First-principles data

When the (100) surface of InGa2Sb3 in I-4m2 (4.4 Å film) is calculated with r2SCAN, the E_vac − E_VBM is 4.9 eV. When a free-standing 2D crystal of PbF4 in I4/mmm (2-layer slab) is calculated with r2SCAN+D3(BJ), the E_vac − E_VBM is 11.2 eV. We ran WC on the (11-20) surface of HfSiC2 in R3m (8.3 Å film) and found that its E_vac − E_VBM is 3.6 eV. We ran HSE03 on a free-standing 2D crystal of Sn2ZnO3 in P2_1/m (2-layer slab) and found that its E_vac − E_VBM is 5.2 eV. When wurtzite ZnSe(10-10) surface in P6_3mc (slab thickness = 13.8 Å) is calculated with PBEsol, the E_vac − E_VBM is 5.7 eV. As measured, ZnSe (phase not stated) has an ionisation energy of 6.82 eV (photothreshold). We ran HSE06 on YInN2(001) surface in I4_1/amd (slab thickness = 4.6 Å) (remark: doubtful: the step to a band edge, which was taken from another method's bands, may not hold here) and found that its E_vac − E_VBM is 4.1 eV. We ran r2SCAN on the (11-20) surface of Si3GeSn2 in P3m1 (8.2 Å film, hydrogen-capped) and found that its E_vac − E_VBM is 4.6 eV. We ran r2SCAN+D3(BJ) on a free-standing 2D crystal of Sb2SSeTe in Pm (layer count 1) (remark: doubtful) and found that its E_vac − E_VBM is 5.3 eV.